We ran SevenNet-0 (machine-learned potential) on Al4Ga2InO12Y (No. 146) and found that its Hill-averaged shear modulus GH is 62.90 GPa, its Young's modulus E in the Hill approximation is 170.0 GPa, its highest Γ-point phonon frequency of the simulation cell is 707.0 cm⁻¹, its YGaAl2O6–InGaAl2O6 mixing energy (R32 endmembers as reference) is -2.564 meV atom⁻¹, its Poisson's ratio (Hill) is 0.351 and its longitudinal wave velocity of the polycrystalline aggregate is 7.314 km/s.

When Cu3Au-type Ag3Au is calculated with PET-OMAD-S (machine-learned potential), the Hill-averaged shear modulus GH is 41.59 GPa, the Young's modulus E in the Hill approximation is 112.1 GPa and the alloy formation energy referenced to the Fm-3m phases of gold and silver is -40.57 meV atom⁻¹.

We ran PET-OMat-S (machine-learned potential) on L10 NiPd (P4/mmm) and found that its Hill-averaged shear modulus GH is 65.63 GPa, its Young's modulus E in the Hill approximation is 175.0 GPa, its stiffness matrix element C11 is 266.7 GPa, its stiffness matrix element C12 is 106.9 GPa, its stiffness matrix element C13 is 154.6 GPa and its stiffness matrix element C33 is 211.5 GPa.

We ran SevenNet-l3i5 (machine-learned potential) on TaNbW2Mo2 (Amm2) and found that its Hill-averaged shear modulus GH is 57.18 GPa and its Young's modulus E in the Hill approximation is 159.6 GPa.